Within PBEsol, a neutral native P interstitial in GaIn5P6 (#21) (pure-element reservoirs, 24-atom supercell) is found to have a ΔE_f of 3.0 eV.
Within LDA, Mo on the Pd site (site 3 of 3) in vysotskite (palladium(II) sulfide) (#84) (1 of 16 replaced) (remark: doubtful: the moment doesn't fit the electron count, so bands are partly filled on this k-mesh) is found to have a total spin moment per cell of 3.199 μ_B and a highest spin magnetic moment among all atomic sites of 2.192 μ_B.
MgAl2GeN4 (I-42m) was studied in PET-OMat-S (machine-learned potential), where its polycrystalline shear modulus in the Voigt-Reuss-Hill approximation equals 101.6 GPa, its VRH-averaged elastic modulus E equals 253.9 GPa, its c11 equals 259.5 GPa, its c12 equals 115.0 GPa, its c13 equals 136.2 GPa and its c33 equals 231.5 GPa.
A neutral F interstitial in LiMnBO3 (P-6) (36-atom cell, from the pure elements) was studied in r2SCAN (remark: not the ground state; doubtful: the cell isn't fully relaxed), where its ΔE_f equals -2.1 eV.
A sheet of MgMn2Cl6 (C2/m) (1 layer) was studied in LDA (remark: not the ground state), where its net magnetic moment μ equals 1.1 μB/atom.
Al5PSbAs3 (#8) was studied in PBEsol, where its incompressibility equals 70 GPa.
A (001)-oriented surface of protactinium(IV) chloride (#141) (film thickness 11.2 Å) was studied in PBEsol, where its specific surface energy equals 0.1 J/m².
Within optPBE-vdW, Al on the Si site (site 4 of 5) in Sn5Ge2Si5 (#6) (with 10% aluminum) is found to have a density of states N(E) averaged over approximately E_F ± 0.4 eV of 0.165 states/eV per atom.